{"formula": "C", "sg": "Fd-3m", "case": "B on C's site next to N on C's site, in its lowest form at each charge", "xc": "HSE06", "E(0/−) - E_VBM [eV]": 4.87, "d(E_T − E_V)/dp, 0/-1 level [meV/GPa]": 13, "d(E_C − E_T)/dp, 0/-1 level [meV/GPa]": -8}